First-principles data

Formula  Case  Method  Remark  Segregation energy from a substitutional site in bulk CuAl2 (negative if bound) (most stable site) [eV]
substitutional Mn on Cu sites at the (112)[1-10] symmetric tilt grain boundary of θ-phase CuAl<sub>2</sub>  one impurity atom per 0.83 nm²  r²SCAN  not checked against measurements  -0.36